1. Fe13Mn3 (P4/mmm), -0.75% biaxial strain in the (001) plane: GGA-PBEsol strain normal to the (001) plane 0.878 %
2. zinc-blende AlP (No. 216), cell parameters taken from GaP: GW (G0W0@PBEsol) theoretical smallest direct gap 4.313 eV; vs experiment: unstrained AlP (zincblende, F-43m): smallest direct gap = 3.58 eV (300 K)
3. hexagonal ordered TaSe0.5S0.5 (No. 187): PET-MAD-S 1.6 (machine-learned potential) shear modulus (Hill average) 54.77 GPa, Young's modulus (Hill average) 146.9 GPa, elastic constant C11 184.5 GPa, elastic constant C12 127.8 GPa, elastic constant C13 136.4 GPa, elastic constant C33 232.3 GPa
4. triclinic In2GaAl3P2N4 (No. 1), +2.4% (001) biaxial strain: GGA-PBE lattice constant a 5.799 Å, lattice constant b 6.179 Å, lattice constant c 6.050 Å, density 4.407 g/cm³, mean distance to the nearest neighbour 2.067 Å, shortest distance from Ga to its first shell of neighbours 1.976 Å
5. monoclinic Sc2GeSiO7 (No. 8): PET-OMAD-S (machine-learned potential) volume 11.9 Å³/atom
6. Ti3Hf2Nb3Si8 (Pmm2): GGA-PBE formation energy -0.43 eV/atom
7. CdI2-type HfSe2, applied [11-20]–[0001] shear of +3%: GW (G0W0@PBE) theoretical band gap 0.92 eV; vs experiment: unstrained HfSe2 (P-3m1): band gap = 1.13 eV
8. BiRuAl2O6 (R3), on the lattice of BiRuFe2O6: GGA-PBE net magnetic moment 0.10 μB/atom
9. hexagonal Ni6BSi2 (No. 189), +0.8% (10-10) biaxial strain: PET-OMAD-S (machine-learned potential) energy relative to the unstrained cell 1.131 meV/atom, mean in-plane stress, positive in tension 2.260 GPa
10. NbSe2, sheet: GGA-PBE (remark: without LO-TO splitting) highest zone-center phonon frequency 284 cm-1
11. monoclinic K3TaNb2O9 (No. 8), +2% (100) biaxial strain: MACE-MPA-0 (machine-learned potential) energy relative to the unstrained cell 6.684 meV/atom, mean in-plane stress, positive in tension 3.802 GPa
12. orthorhombic FeCoMnNi (No. 47), cell parameters taken from FeCoPtNi: GGA-PBE (remark: doubtful) mean Fermi velocity 2.320 10⁵ m/s
13. Pb3Hg2Te5 (C2/m): GGA-PBE theoretical band gap 0.00 eV
14. B2 LiMg (No. 221), pressurized to 1.5 GPa: r²SCAN volume 19.3 Å³/atom
15. VSnS2Se2 (P3m1), +1% biaxial strain in the (0001) plane: PBE+D3(BJ) strain normal to the (0001) plane -0.885 %
16. orthorhombic V2H (No. 21): GGA-PBEsol density of states within about 0.2 eV of the Fermi level 0.671 states/eV per atom, mean Fermi velocity 3.390 10⁵ m/s